Rb2ZrClBr5 in I4mm, tetragonal by DFT-LDA -> calculated energy band gap 2.44 eV
Sc2AsSe in P4/mmm by HSEsol -> calculated energy band gap 0.00 eV
K2CaI2Br2 in Cm, monoclinic by MN15-L -> calculated energy band gap 3.66 eV
Rb2KAlF6 in P-3m1, trigonal by revTPSS -> calculated energy band gap 5.92 eV
Mg4HgS2Se3 in R3m, rhombohedral, shear strain of +3.6% between the [11-20] and [0001] directions by hybrid DFT (HSE06) -> calculated energy band gap 1.69 eV
NaBeBi in P63/mmc by DD-r2SCANH -> calculated energy band gap 1.41 eV
SiSSe in Ima2, orthorhombic, external pressure of 2 GPa by DD-r2SCANH -> calculated energy band gap 3.71 eV
Mg2HgSTe2 in Imm2 by DD-RSH-CAM -> calculated energy band gap 2.14 eV
As4Se3 in R-3m by sX-LDA -> calculated energy band gap 0.00 eV
Mg2Zn5S7 in R3m, rhombohedral by hybrid DFT (HSE06) -> calculated energy band gap 3.43 eV
Pb2Ge2SeSTe2 in Pm, monoclinic by N12 (remark: doubtful: the cells may differ in a second way, such as a distortion that only some of them made, so their differences needn't come from the stated change) -> calculated energy band gap 0.93 eV
CoAl2Si in P6_3/mmc, hexagonal by PBEsol+DMFT -> calculated energy band gap 0.00 eV
BaAlBSnO6 in R3, rhombohedral by DFT (r2SCAN) -> calculated energy band gap 3.92 eV
awaruite (Ni3Fe), uniaxial [110] strain of -3%, laterally clamped by hybrid DFT (HSE06) -> calculated energy band gap 0.00 eV
CuAl2 in Cmmm by DFT (r2SCAN) -> calculated energy band gap 0.00 eV; vs lab value: CuAl2 (CuAl2 type, I4/mcm): band gap = 0 eV (a metal, no gap)
YAlSe3 in P3m1, trigonal by HSE06+D3(BJ) -> calculated energy band gap 1.82 eV